[r²SCAN+rVV10] InPd₃As₃ [#36]: ρ_calc = 8.53 g/cm3, E_compound − E_competing phases = 71 meV/atom, total DOS at the Fermi energy = 0.30 per eV per atom
[r²SCAN+U] Mn₂LiO₃ [#12]: ρ_calc = 4.74 g/cm3, E_compound − E_competing phases = 22 meV/atom, total DOS at the Fermi energy = 0.24 per eV per atom
[r2SCAN] Ti2NiB3 [P-3m1]: ρ_calc = 5.27 g/cm3, E_compound − E_competing phases = 167 meV/atom, cohesive energy (E_coh) = 6.21 eV atom⁻¹, total DOS at the Fermi energy = 0.31 per eV per atom
[r2SCAN] CoFeY [#74]: ρ_calc = 7.00 g/cm3, E_compound − E_competing phases = 72 meV/atom, cohesive energy (E_coh) = 4.58 eV atom⁻¹, total DOS at the Fermi energy = 0.51 per eV per atom
[r2SCAN] YHfGe2N5 [Pnma]: ρ_calc = 6.40 g/cm3, E_compound − E_competing phases = 59 meV/atom, cohesive energy (E_coh) = 5.64 eV atom⁻¹
[r2SCAN] InMn₈Mo₃ [#115]: ρ_calc = 8.11 g/cm3, E_compound − E_competing phases = 147 meV/atom, cohesive energy (E_coh) = 3.62 eV atom⁻¹, total DOS at the Fermi energy = 0.72 per eV per atom
[r²SCAN+U] GaCoGeO₅ [#2]: ρ_calc = 5.83 g/cm3, E_compound − E_competing phases = 44 meV/atom
[r2SCAN] FeCrGe [#189]: ρ_calc = 7.27 g/cm3, E_compound − E_competing phases = 74 meV/atom, cohesive energy (E_coh) = 3.98 eV atom⁻¹, total DOS at the Fermi energy = 0.56 per eV per atom
[r2SCAN] VAl₃O₇ [#160]: ρ_calc = 3.37 g/cm3, E_compound − E_competing phases = 58 meV/atom, cohesive energy (E_coh) = 6.22 eV atom⁻¹
[r²SCAN+rVV10] InTe2 [Pnma]: ρ_calc = 6.18 g/cm3, E_compound − E_competing phases = 110 meV/atom, cohesive energy (E_coh) = 2.80 eV atom⁻¹, total DOS at the Fermi energy = 0.02 per eV per atom
[r2SCAN] Al₃BaGe [#107]: ρ_calc = 4.19 g/cm3, cohesive energy (E_coh) = 3.66 eV atom⁻¹, total DOS at the Fermi energy = 0.421 per eV per atom
[r2SCAN] GaY₂LaO₆ [#1]: ρ_calc = 5.67 g/cm3, E_compound − E_competing phases = 31 meV/atom, cohesive energy (E_coh) = 6.60 eV atom⁻¹
[r2SCAN] Mo₂Ti₃C₃N₂ [#166]: ρ_calc = 6.71 g/cm3, E_compound − E_competing phases = 0 meV/atom, cohesive energy (E_coh) = 6.84 eV atom⁻¹, total DOS at the Fermi energy = 0.24 per eV per atom
[r²SCAN+rVV10] MgSiF6 [R-3]: ρ_calc = 3.21 g/cm3, E_compound − E_competing phases = -73 meV/atom, cohesive energy (E_coh) = 5.14 eV atom⁻¹
[r2SCAN] TiTaN [P3m1]: ρ_calc = 10.52 g/cm3, E_compound − E_competing phases = 42 meV/atom, cohesive energy (E_coh) = 7.08 eV atom⁻¹, total DOS at the Fermi energy = 0.26 per eV per atom
[r²SCAN+rVV10] SnMnS₂ [#15]: ρ_calc = 4.37 g/cm3, E_compound − E_competing phases = 69 meV/atom, cohesive energy (E_coh) = 4.01 eV atom⁻¹
[r²SCAN+rVV10] MgGe₂Se₅ [#12]: ρ_calc = 4.66 g/cm3, E_compound − E_competing phases = 69 meV/atom, cohesive energy (E_coh) = 3.47 eV atom⁻¹
[r2SCAN] MgBa₂TeS₂ [#62]: ρ_calc = 4.37 g/cm3, E_compound − E_competing phases = 56 meV/atom, cohesive energy (E_coh) = 4.34 eV atom⁻¹
[optB86b-vdW] Cu₇Ge₈Sb₅S₂₄ [#1]: ρ_calc = 3.94 g/cm3, E_compound − E_competing phases = 51 meV/atom
[r2SCAN] HfTi2Mn2H2 [I4/mmm]: ρ_calc = 7.31 g/cm3, E_compound − E_competing phases = 92 meV/atom, cohesive energy (E_coh) = 4.07 eV atom⁻¹, total DOS at the Fermi energy = 0.82 per eV per atom
[r²SCAN+rVV10] FePb2Sb [C2/m]: ρ_calc = 9.72 g/cm3, E_compound − E_competing phases = 78 meV/atom, cohesive energy (E_coh) = 3.43 eV atom⁻¹, total DOS at the Fermi energy = 0.54 per eV per atom
[r²SCAN+rVV10] Ti₂CoTe₅ [#2]: ρ_calc = 6.66 g/cm3, E_compound − E_competing phases = 64 meV/atom, cohesive energy (E_coh) = 4.01 eV atom⁻¹, total DOS at the Fermi energy = 0.39 per eV per atom
[r²SCAN+rVV10] Ir₂CrO₇ [#36]: ρ_calc = 8.50 g/cm3, E_compound − E_competing phases = 114 meV/atom, cohesive energy (E_coh) = 5.06 eV atom⁻¹, total DOS at the Fermi energy = 0.36 per eV per atom
[r2SCAN] Li2Zn3P2H2 [R-3m]: ρ_calc = 3.00 g/cm3, E_compound − E_competing phases = 142 meV/atom, cohesive energy (E_coh) = 2.41 eV atom⁻¹